formula, space group, system, functional, result
triclinic Cs₃Mg₃Br₅Cl₄, "P1̄, triclinic", -, r2SCAN, crystal density 3.716 g/cm^3; avg. NN distance rNN 2.794 Å; unit-cell edge length a 7.413 Å; cell parameter along the b axis 7.508 Å; c-axis length 10.20 Å; average distance from Cl to its 2 nearest neighbors 2.502 Å
CaF2-type nickel disilicide, -, "In_Si, on 1 of 16 sublattice sites", PBE, substitution energy E_sub 1.07 eV